## orthorhombic LaCuO$_{3}$ [Pbcm, no. 57], for T = 600 K
r2SCAN results
frequency below which heat is carried in 100 nm grains (50%): 72 cm-1
frequency below which heat is carried in 100 nm grains (90%): 255 cm-1